First-principles data

Sr3Al2Si2 [Immm]
functional: r²SCAN
remark: metallic, and in good metals electrons carry most of the heat
electronic thermal conductivity by Wiedemann Franz at 300 K: 13 W/(m K)
bulk over shear modulus: 1.35
longitudinal sound speed: 5.37 km/s
transverse sound speed: 3.28 km/s
mean sound speed: 3.62 km/s
Debye temperature: 355 K
minimum lattice thermal conductivity: 0.72 W/(m K)

NaCu4F8 [C2/m]
functional: r²SCAN
magnetisation: 0.19 T
spin polarisation at Fermi level: -100 %

Fe5Al4 [I4/mmm]
functional: r²SCAN
wavelength (dip in reflectance): 560 nm
reflectance (dip in reflectance): 49 %

Rh4In3Al [P4/mmm]
functional: r²SCAN
field gradient Vzz (Al): -0.08 ×10²¹ V/m²
field gradient's asymmetry (Al): 0.00
quadrupole coupling size (Al): 0.284 MHz
highest NQR line (Al): 0.085 MHz

YAuAl [Pnma]
functional: r²SCAN
states at Fermi level with spin-orbit coupling: 0.50 per eV per atom

CsK3Cd2H8 [P-3m1]
functional: r²SCAN + spin-orbit coupling
valence spin splitting: 0.00 meV
valence spin splitting coefficient α: 0.00 eV Å
conduction spin splitting: 0.00 meV
conduction spin splitting coefficient α: 0.00 eV Å

C4H10CaN2O5 [P-1]
functional: r²SCAN+rVV10
elastic constant (C11): 71.5 GPa
elastic constant (C12): 29.1 GPa
elastic constant (C13): 20.3 GPa
elastic constant (C22): 39.6 GPa
elastic constant (C23): 11.5 GPa
elastic constant (C33): 41.3 GPa

K2BaCe3O8 [R3m]
functional: r²SCAN
formation energy: -3.07 eV/atom

EuGdH4 [P4/mmm]
functional: r²SCAN
colour CIELAB (L*): 46
colour CIELAB (a*): 0.00
colour CIELAB (b*): 2
colour CIELAB (C*): 2

La2MgRh3Sn4 [P-4m2]
functional: r²SCAN
nearest neighbours (Rh–Sn): 2.60 Å
nearest neighbours (Mg–Sn): 2.77 Å
nearest neighbours (La–Rh): 3.45 Å

Rb2NiSb2 [Cmcm]
functional: r²SCAN+rVV10
mean electron effective mass: 0.27 m_e

Sr2Mg16Al [R3m]
functional: r²SCAN
formation energy: -0.05 eV/atom

Rb4Ag2BiSb [Amm2]
functional: r²SCAN+rVV10
field gradient Vzz (Ag): -19.2 ×10²¹ V/m²
field gradient's asymmetry (Ag): 0.07
field gradient Vzz (Bi): -22.4 ×10²¹ V/m²
field gradient's asymmetry (Bi): 0.80
quadrupole coupling size (Bi): 228 MHz
highest NQR line (Bi): 36.0 MHz

K3RaI4 [P63/mmc]
functional: r²SCAN+rVV10
states at the Fermi level per eV per atom of its element (Ra 6d): 0.17
states at the Fermi level per eV per atom of its element (I 5p): 0.002

KNiPuSe3 [P21/m]
functional: r²SCAN+rVV10
sizes of spin moments (with spin-orbit coupling, Ni): 1.12 μB
sizes of spin moments (with spin-orbit coupling, Pu): 4.29 μB
sizes of spin moments (with spin-orbit coupling, Se): 0.13 μB

CaSn4Te5 [I4/mmm]
functional: r²SCAN+rVV10
band centre from the valence band top (filled shells, Te 5p): -3.03 eV